Simulation summary

| compound | symmetry | system | functional | work function [eV] |
|---|---|---|---|---|
| Hf2RuRh(110) surface | P4/mmm, no. 123 | 4.5 Å film | vdW-DF3-opt2 | 4.29 |
| CaZnGa3(100) surface | I4mm, no. 107 | 8.3 Å film | hybrid DFT (HSE06) | 4.01 |
| LaAuGe | - | (11-20) film, about 9 Å thick (on the ordered crystal's own axes), with Cd for the outermost Au | DFT (PBEsol) | 4.02 |
| Ti2GaC MAX phase | P63/mmc | (10-10) surface, 7.9 Å film | HSEsol | 3.93 |
| molybdenum digermanide (MoGe2) | P6222, no. 180 | (0001)-oriented surface, 11.2 Å film | MS0 | 4.30 |
| Y2Sb | P4/nmm | (001) surface, 8.4 Å film | DFT (LDA) | 2.95 |
| Mg3Au2Zn(101) surface | P4/mmm, no. 123 | 9.4 Å film | DFT (PBEsol) | 3.99 |
| Ta3Mo4Cr(110) surface | P4/mmm, no. 123 | 4.5 Å film | HSEsol | 4.67 |
| Ru3Co2Ni | P3m1 | (11-20) surface, 6.6 Å film | DFT (PBEsol) | 4.57 |
| ZrCuGa(100) surface | Pnma, no. 62 | 6.5 Å film | r²SCAN+SOC | 4.59 |
| Y2Fe3Al(10-10) surface | P63/mmc, no. 194 | 4.5 Å film | DFT (r2SCAN) | 2.79 |
| Ta3Nb2Fe | Cmmm | (100) surface, 9.0 Å film | DFT (PBEsol) | 4.64 |